Calculated properties

r2SCAN molecular dynamics gives the recoil ejection of HfF from the surface of HfO₂(1̄11) (monoclinic), bare then modified, O ⟶ 2 F at 5.3 nm⁻² (E_recoil = 20.54 eV applied to HfF as a whole along the outward surface normal, 3 Hf-O and 4 Hf-F surface bonds, Hf 1.86 Å below the topmost atom, 1.31 nm² cell, 0 K, single trajectory, desorbing fragment = kicked atoms and any ligands dragged along, minus those lost) (remark: may be off, as the trajectory didn't conserve energy well) a sum of the atomic-sphere magnetic moments of the departing fragment at 113.55 fs of 0.00 μB, a sum of the atomic-sphere magnetic moments of the departing fragment at 142.77 fs of 0.00 μB, a sum of the atomic-sphere magnetic moments of the departing fragment at 171.8 fs of 0.00 μB, a sum of the atomic-sphere magnetic moments of the departing fragment at 198.38 fs of 0.00 μB and a sum of the atomic-sphere magnetic moments of the departing fragment at 234.59 fs of 0.00 μB.